First-principles data

| Compound | Symmetry | System | Functional | Remark | Core-level Zr 3d binding-energy shift (relative to the perfect crystal) [eV] |
|---|---|---|---|---|---|
| ZrSiO<sub>4</sub> | I4<sub>1</sub>/amd, No. 141 | pair made of F on the O site and an O vacancy defect, charge +3, atom: Zr with 7 O at 2.10 to 2.29 Å and 1 F at 2.22 Å, 2.2 Å from the defect | HSE06 ΔSCF on r2SCAN geometries | such values missed their lab check, which had only other elements | 0.90 |